First-principles data

one Se atom on free-standing pristine monolayer 1H-MoS2 by rev-vdW-DF2 on r2SCAN+rVV10 geometries (remark: r2SCAN+rVV10 missed the one such barrier measured; bonds of the sheet break open; the guest pulls one of the sheet's atoms from its place; the atom probably desorbs more easily than it passes; partly strain, at r2SCAN+rVV10's lattice constant) -> penetration barrier through the sheet from the landing site 6.61 eV
individual S atom on an unsupported graphene layer without defects by r2SCAN+rVV10 (remark: r2SCAN+rVV10 missed the one such barrier measured; bonds of the sheet break open; the atom probably desorbs more easily than it passes) -> penetration barrier through the sheet from the landing site 9.58 eV
one Cs atom on a free-standing 1H-MoSe$_2$ monolayer with an Se tetravacancy, two adjacent sites vacant in both the top and bottom faces by RPBE on r2SCAN+rVV10 geometries (remark: not checked against measurements) -> penetration barrier through the sheet from the landing site 3.51 eV
one Mo atom on a free-standing 1H-MoS$_2$ monolayer with an S tetravacancy, two adjacent sites vacant in both the top and bottom faces by HSE06+rVV10 on r2SCAN+rVV10 geometries (remark: not checked against measurements; a trap on the path costs more to leave; leaving the opening costs more) -> penetration barrier through the sheet from the landing site 1.31 eV
one Nb atom on a free-standing trigonal-prismatic (1H) WS$_2$ monolayer missing two adjacent S atoms from its upper face by RPBE on r2SCAN+rVV10 geometries (remark: not checked against measurements; from below, a trap on the path costs more to leave) -> top-to-bottom penetration barrier (E$_b$) from the as-landed adsorbed state 4.02 eV, E$_a$ for penetration of the sheet from below, from the landing site 0.86 eV
one C atom on free-standing monolayer h-BN with a four-atom hole (one B and its three neighbours) by rev-vdW-DF2 on r2SCAN+rVV10 geometries (remark: r2SCAN+rVV10 missed the one such barrier measured; bonds of the sheet break open; the top is no saddle, but the path's highest minimum; only between two bound sites, not for getting free; leaving the opening costs more; partly strain, at r2SCAN+rVV10's lattice constant) -> penetration barrier through the sheet from the landing site 0.00 eV
lone H atom on free-standing monolayer h-BN with one B vacancy whose 3 bordering atoms are exchanged for O by RPBE-D3(0) on r2SCAN+rVV10 geometries (remark: r2SCAN+rVV10 missed the one such barrier measured; the atom probably desorbs more easily than it passes; partly strain, at r2SCAN+rVV10's lattice constant) -> penetration barrier through the sheet from the landing site 1.09 eV
one V atom on a free-standing trigonal-prismatic (1H) WSe$_2$ monolayer missing two adjacent Se atoms from its upper face by RPBE on r2SCAN+rVV10 geometries (remark: not checked against measurements) -> top-to-bottom penetration barrier (E$_b$) from the as-landed adsorbed state 2.71 eV, E$_a$ for penetration of the sheet from below, from the landing site 0.42 eV
Sr single atom + V_S(top) in free-standing 1T-TiS$_2$ monolayer by r2SCAN+rVV10 (remark: not checked against measurements) -> top-to-bottom penetration barrier (E$_b$) from the as-landed adsorbed state 3.19 eV, E$_a$ for penetration of the sheet from below, from the landing site 3.31 eV
individual Sr atom on a free-standing 1H-MoSe$_2$ membrane with a single-atom Mo vacancy by HSE06+rVV10 on r2SCAN+rVV10 geometries (remark: not checked against measurements; a trap on the path costs more to leave; leaving the opening costs more) -> penetration barrier through the sheet from the landing site 0.62 eV
one S atom on free-standing monolayer h-BN with a single B vacancy whose 3 rim atoms are replaced by O by rev-vdW-DF2 on r2SCAN+rVV10 geometries (remark: r2SCAN+rVV10 missed the one such barrier measured; bonds of the sheet break open; the atom probably desorbs more easily than it passes; partly strain, at r2SCAN+rVV10's lattice constant) -> penetration barrier through the sheet from the landing site 2.35 eV
Zr single atom + V_S(top) in free-standing 1T-TiS$_2$ monolayer by r2SCAN+rVV10 (remark: not checked against measurements; the atom pulls one of the sheet's from its place; a trap on the path costs more to leave; from below, a trap on the path costs more to leave; assumes that the spin changes freely) -> top-to-bottom penetration barrier (E$_b$) from the as-landed adsorbed state 0.98 eV, E$_a$ for penetration of the sheet from below, from the landing site 0.93 eV
Na adatom on free-standing single-layer 1H-MoS$_2$ under 4% biaxial tensile strain, with one S vacancy in the top face and one in the bottom face as close as possible by HSE06+rVV10 on r2SCAN+rVV10 geometries (remark: not checked against measurements; the highest hop lies on one face, not in the crossing) -> penetration barrier through the sheet from the landing site 1.69 eV
one N atom on free-standing monolayer h-BN with a four-atom hole (one N and its three neighbours) whose 6 rim atoms are replaced by O by RPBE-D3(0) on r2SCAN+rVV10 geometries (remark: r2SCAN+rVV10 missed the one such barrier measured; the atom probably desorbs more easily than it passes; changing places with one of the sheet's atoms may be far easier; partly strain, at r2SCAN+rVV10's lattice constant) -> penetration barrier through the sheet from the landing site 0.70 eV
one Cl atom on free-standing graphene with a single C vacancy whose 3 rim atoms are replaced by N by rev-vdW-DF2 on r2SCAN+rVV10 geometries (remark: r2SCAN+rVV10 missed the one such barrier measured; bonds of the sheet break open; the atom probably desorbs more easily than it passes; partly strain, at r2SCAN+rVV10's lattice constant) -> penetration barrier through the sheet from the landing site 5.38 eV
one In adatom on freestanding perfect h-BN monolayer with the in-plane lattice expanded by 6% biaxially by r2SCAN+rVV10 (remark: not checked against measurements) -> penetration barrier through the sheet from the landing site 6.39 eV
single Ga atom on freestanding h-BN monolayer with a 21.8° tilt grain boundary of pentagon-heptagon (5-7) pairs containing N-N bonds by RPBE on r2SCAN+rVV10 geometries (remark: not checked against measurements) -> top-to-bottom penetration barrier (E$_b$) from the as-landed adsorbed state 2.50 eV, E$_a$ for penetration of the sheet from below, from the landing site 2.50 eV
one Sr atom on free-standing monolayer 1T-HfSe2 with two Se vacancies, one in each face and as close as they can be by HSE06+rVV10 on r2SCAN+rVV10 geometries (remark: not checked against measurements; the empty opening is metastable) -> penetration barrier through the sheet from the landing site 1.62 eV, penetration barrier through the sheet from the most stable site 1.65 eV
one C atom on free-standing graphene with a divacancy whose 4 rim atoms are replaced by N by r2SCAN+rVV10 (remark: r2SCAN+rVV10 missed the one such barrier measured; only between two bound sites, not for getting free; leaving the opening costs more; changing places with one of the sheet's atoms may be far easier) -> penetration barrier through the sheet from the landing site 0.08 eV